Calculated properties

Hg4MgS5 [R-3m] by DFT-r2SCAN -> density 8.018 g/cm3, mean nearest-neighbour (NN) spacing 2.716 Å, unit-cell edge length a 3.860 Å, lattice parameter c 47.52 Å, mean Hg-site bond distance (CN = 6) 2.757 Å